At the r2SCAN+rVV10 level, the reaction RuCp2 → Ru(C5H5)* + C5H5* (dissociative adsorption) on clean Cu(111) (in-plane supercell area 0.88 nm²) (remark: the saddle covers only a later part of the step; the saddle covers only part of the step) shows a zero-point energy correction to the activation energy from the adsorbed state of -0.09 eV and a zero-point energy correction to the transition-state energy relative to the separated reactants of -0.10 eV.

At the r2SCAN+rVV10 level, the reaction O-SiH(NMe2)2* + N2O → O-Si(NMe2)2(OH)* + N2 (oxidant's insertion; following O-H* + SiH(NMe2)3 → O-SiH(NMe2)2* + HNMe2; the grafted Si is bonded to one O of the surface) on α-cristobalite SiO2(101) terminated by 4.9 non-geminal single silanol groups per nm² (in-plane supercell area 1.63 nm²) shows a zero-point energy correction to the activation energy from the adsorbed state of -0.12 eV, a zero-point energy correction to the transition-state energy relative to the separated reactants of -0.10 eV, a zero-point vibrational energy (ZPVE) correction to the adsorption energy of the reactant before it reacts of 0.02 eV and a zero-point vibrational contribution to the energy of reaction, from isolated reactants to isolated products of 0.01 eV.

According to r2SCAN+rVV10, the reaction N-AlMe2* + H → N-AlMe* + CH4 (ligand's removal by a hydrogen atom; following N-H* + AlMe3 → N-AlMe2* + CH4; the grafted Al is bonded to one N and one NH2 of the surface) on AlN(10-10) with full NH2 coverage of the surface Al sites and full H coverage of the surface N sites (one per site) (in-plane supercell area 0.93 nm²) has a zero-point energy correction to the activation energy from the adsorbed state of -0.01 eV, a zero-point energy correction to the transition-state energy relative to the separated reactants of 0.08 eV, a zero-point vibrational energy (ZPVE) correction to the adsorption energy of the reactant before it reacts of 0.09 eV and a zero-point vibrational contribution to the energy of reaction, from isolated reactants to isolated products of 0.22 eV.

According to r2SCAN+rVV10, the reaction SiH3Cl(g) → SiH2Cl* + H* (dissociative adsorption) at neighbouring atoms of two dimers in one row (bare Si and bare Si) on clean Si(001)-2×1 (2.36 nm² cell) has a zero-point energy correction to the activation energy from the adsorbed state of -0.06 eV, a zero-point energy correction to the transition-state energy relative to the separated reactants of -0.03 eV and a zero-point vibrational energy (ZPVE) correction to the adsorption energy of the reactant before it reacts of 0.02 eV.

According to r2SCAN+rVV10, the etch step *AlF2 + *F → AlF3(g) (the Al is an adatom, and takes F from the terrace) on (110) RuAl with 1.0 F nm⁻² on its terrace (1.00 nm² slab cell) (remark: r2SCAN+rVV10's magnetism here may be an artefact) has a zero-point energy correction to the barrier height of -0.02 eV and a ΔE_ZPE for the reaction to the separated products of -0.01 eV.

At the r2SCAN+rVV10 level, the reaction N-H* + HfCl4 → N-HfCl3* + HCl (first ligand exchange) on aminated monoclinic HfO2(001), with 3.8 bridging NH2 and 3.8 bridging OH per nm² (in-plane supercell area 1.06 nm²) (remark: other bonds change too) shows a zero-point energy correction to the activation energy from the adsorbed state of -0.14 eV, a zero-point energy correction to the transition-state energy relative to the separated reactants of -0.12 eV and a zero-point vibrational contribution to the energy of reaction, from isolated reactants to isolated products of -0.15 eV.

According to r2SCAN+rVV10, the reaction MoO2Cl2 → MoO2Cl* + Cl* (dissociative adsorption) on Ru(0001) with O adatoms occupying one in four hcp hollows in a (2×2) array (in-plane supercell area 1.01 nm²) (remark: the path was followed in a higher electronic state) has a zero-point energy correction to the activation energy from the adsorbed state of -0.01 eV and a zero-point vibrational energy (ZPVE) correction to the adsorption energy of the reactant before it reacts of -0.01 eV.

According to r2SCAN+rVV10, the reaction P(SiH3)3(g) + Cl* → P(SiH3)2* + SiH3Cl(g) (exchange with a surface group; the two bonds swap partners) at a surface Ge atom on Cl-covered Ge(110) (1.36 nm² cell) (remark: includes the strain of a crowded layer) has a zero-point energy correction to the activation energy from the adsorbed state of 0.06 eV, a zero-point energy correction to the transition-state energy relative to the separated reactants of 0.06 eV, a zero-point vibrational energy (ZPVE) correction to the adsorption energy of the reactant before it reacts of 0.01 eV and a zero-point vibrational contribution to the energy of reaction, from isolated reactants to isolated products of 0.04 eV.

At the r2SCAN+rVV10 level, the reaction HfCl3* → HfCl2* + Cl* (further dissociation; following HfCl4 → HfCl3* + Cl*; the grafted Hf is bonded to three N of the surface) on bare β-Si3N4(0001) (1.50 nm² cell) shows a ΔZPE‡ of -0.01 eV and a ZPE correction to the reaction energy of 0.00 eV.

At the r2SCAN+rVV10 level, the reaction EtSH → SEt* + H* (dissociative adsorption) on clean W(110) (in-plane supercell area 1.13 nm²) shows a zero-point energy correction to the activation energy from the adsorbed state of -0.05 eV, a zero-point energy correction to the transition-state energy relative to the separated reactants of 0.00 eV, a zero-point vibrational energy (ZPVE) correction to the adsorption energy of the reactant before it reacts of 0.05 eV and a zero-point vibrational energy (ZPVE) correction to the reaction energy of the product relative to the separated reactants of -0.01 eV.

At the r2SCAN+rVV10 level, the reaction Mg(C5H5)2(g) + H* → MgC5H5* + C5H6(g) (exchange with a surface group; the molecule's C atom bonds to the surface group's H atom, and the rest of the molecule stays on the surface) at a surface N adatom on H-terminated In0.25Ga0.75N(0001)-(2×2) with N adatoms (in-plane supercell area 1.11 nm²) (remark: one random arrangement of the alloy) shows a zero-point energy correction to the activation energy from the adsorbed state of -0.12 eV, a zero-point energy correction to the transition-state energy relative to the separated reactants of -0.12 eV, a zero-point vibrational energy (ZPVE) correction to the adsorption energy of the reactant before it reacts of 0.01 eV and a zero-point vibrational contribution to the energy of reaction, from isolated reactants to isolated products of -0.04 eV.

At the r2SCAN+rVV10 level, the reaction SiH3(g) + H* → SiH4(g) (abstraction by a radical) at a surface Si atom on hydrogen-terminated 4H-SiC(0001) surface (in-plane supercell area 0.98 nm²) shows a zero-point energy correction to the activation energy from the adsorbed state of -0.10 eV, a zero-point energy correction to the transition-state energy relative to the separated reactants of -0.08 eV, a zero-point vibrational energy (ZPVE) correction to the adsorption energy of the reactant before it reacts of 0.01 eV and a zero-point vibrational contribution to the energy of reaction, from isolated reactants to isolated products of 0.03 eV.

At the r2SCAN+rVV10 level, the reaction GeH2(g) + H* → GeH3* (insertion in a surface bond) at a surface Ge atom next to Ge on H-covered Si(001)-2×1 (2.36 nm² cell) shows a zero-point energy correction to the activation energy from the adsorbed state of -0.03 eV, a zero-point energy correction to the transition-state energy relative to the separated reactants of 0.06 eV, a zero-point vibrational energy (ZPVE) correction to the adsorption energy of the reactant before it reacts of 0.09 eV and a zero-point vibrational energy (ZPVE) correction to the reaction energy of the product relative to the separated reactants of 0.14 eV.

At the r2SCAN+rVV10 level, the reaction O-H* + O-Ti(OiPr)3* → (O)2Ti(OiPr)2* + iPrOH (later ligand exchange; following O-H* + Ti(OiPr)4 → O-Ti(OiPr)3* + iPrOH; the grafted Ti is bonded to one O and one OH of the surface) on hydroxylated anatase TiO2(001), with 4.7 terminal OH per nm² (1.28 nm² cell) shows a ΔZPE‡ of -0.09 eV and a ZPE contribution to the reaction energy, taken to the separated products of -0.03 eV.

At the r2SCAN+rVV10 level, the reaction O-H* + MgCp2 → O-Mg(C5H5)* + CpH (first ligand exchange) on hydroxylated MgO(111) at a bridging OH density of 13.1 nm⁻² (in-plane supercell area 0.91 nm²) (remark: crowded by its periodic images) shows a zero-point energy correction to the activation energy from the adsorbed state of -0.11 eV and a zero-point energy correction to the transition-state energy relative to the separated reactants of -0.10 eV.

According to r2SCAN+rVV10, the reaction O-H* + TiCl4 → O-TiCl3* + HCl (first ligand exchange) on hydroxylated wurtzite ZnO(10-10), with 3.0 terminal OH, 3.0 bridging OH and 3.0 H2O per nm² (in-plane supercell area 1.34 nm²) (remark: other bonds change too) has a zero-point energy correction to the activation energy from the adsorbed state of -0.13 eV, a zero-point energy correction to the transition-state energy relative to the separated reactants of -0.13 eV, a zero-point vibrational energy (ZPVE) correction to the adsorption energy of the reactant before it reacts of 0.00 eV and a zero-point vibrational contribution to the energy of reaction, from isolated reactants to isolated products of -0.14 eV.

According to r2SCAN+rVV10, the etch step *AlCl2 + *Cl → AlCl3(g) (the Al is an adatom, and takes Cl from the terrace) on Al(111) with 3.6 Cl per nm² on its terrace (1.10 nm² cell) has a zero-point energy correction to the barrier height of -0.01 eV.

According to r2SCAN+rVV10, the ligand transfer F* + SiHCl(CH3)2 → Cl* + SiHF(CH3)2, which hands Cl to a top Al atom (originally bonded to 5 F) on amorphous form of AlF3 (1.39 nm² slab cell) (remark: one site of one small amorphous model) has a zero-point correction to the activation barrier from the adsorbed state of -0.02 eV, a zero-point energy correction to the transition-state energy, relative to the separated reactants of 0.02 eV, a ΔZPE_ads (before reaction) of 0.04 eV and a difference in zero-point vibrational energy between the separated products and the separated reactants of -0.01 eV.

At the r2SCAN+rVV10 level, the reaction N-GaMe2* + NH3 → N-GaMe(NH2)* + CH4 (co-reactant's ligand exchange; following N-H* + GaMe3 → N-GaMe2* + CH4; the grafted Ga is bonded to one N and one NH2 of the surface) on GaN(10-10) with full NH2 coverage of the surface Ga sites and full H coverage of the surface N sites (one per site) (in-plane supercell area 0.99 nm²) shows a zero-point energy correction to the activation energy from the adsorbed state of -0.16 eV, a zero-point energy correction to the transition-state energy relative to the separated reactants of -0.08 eV, a zero-point vibrational energy (ZPVE) correction to the adsorption energy of the reactant before it reacts of 0.08 eV and a zero-point vibrational contribution to the energy of reaction, from isolated reactants to isolated products of -0.01 eV.

According to r2SCAN+rVV10, the reaction O-H* + Hf(NEtMe)4 → O-Hf(NEtMe)3* + HNEtMe (first ligand exchange) on hydroxylated monoclinic ZrO2(-111) surface with a bridging OH density of 4.5 nm⁻² (in-plane supercell area 1.33 nm²) (remark: crowded by its periodic images) has a zero-point energy correction to the activation energy from the adsorbed state of -0.10 eV and a zero-point energy correction to the transition-state energy relative to the separated reactants of -0.08 eV.

According to r2SCAN+rVV10, the reaction Sn (second layer) + Si (top layer) → Sn (top layer) + Si (second layer) (direct exchange between the top two layers; the two bonded atoms swap places directly, with no adatom or vacancy to help) on Si(001)-(2×1)-Cl surface with the in-plane lattice strained −3.0% from its unstrained value (in-plane supercell area 2.22 nm²) has a ΔZPE‡ of -0.04 eV and a ZPE correction to the reaction energy of -0.01 eV.

According to r2SCAN+rVV10, the reaction O-GaMe2* + H2O → O-GaMe(OH)* + CH4 (co-reactant's ligand exchange; following O-H* + GaMe3 → O-GaMe2* + CH4; the grafted Ga is bonded to two O of the surface) on amorphous InGaZnO4 with a surface OH concentration of 6.9 per nm² (in-plane supercell area 1.16 nm²) (remark: one patch of a glass that a learned potential made; other bonds change too) has a zero-point energy correction to the activation energy from the adsorbed state of -0.12 eV, a zero-point energy correction to the transition-state energy relative to the separated reactants of -0.01 eV and a zero-point vibrational contribution to the energy of reaction, from isolated reactants to isolated products of 0.06 eV.

According to r2SCAN+rVV10, the etch step CH3F(g) → CH2 (on 3 W) + F (on 1 W) + H (on 3 W) (CH3F breaking its C-F bond) on bare WC(0001), ending in W (0.88 nm² slab cell) (remark: the saddle may be that of another motion) has a zero-point correction to the activation barrier from the adsorbed state of -0.17 eV and a zero-point energy correction to the transition-state energy, relative to the separated reactants of -0.14 eV.